First-principles data

tetragonal PtAu<sub>2</sub>Zn (No. 123) (on the lattice of NiAu2Zn) was studied in AM05 (remark: doubtful), where its average Fermi velocity equals 6.453 10⁵ m/s. Within LDA, hexagonal TiIrGe (No. 194) (remark: doubtful) is found to have an electronic DOS in a window of about ±0.2 eV centered on the Fermi energy of 0.616 states/eV per atom. trigonal Se (No. 152) (+1.12% shear strain between [0001] and [1-100]) was studied in PBEsol on HSE06 bands + SOC, where its spherically averaged electron mobility μ<sub>n</sub> (300 K) equals 302.3 cm²/(V s). Experimentally, unstrained Se (P3121) has an electron mobility of 2 cm²/(V s) (293 K). In7PAs6 (R3m) was studied in LDA (remark: doubtful: it includes the strain energy of another functional's geometry), where its E<sub>form</sub> equals -0.2 eV/atom.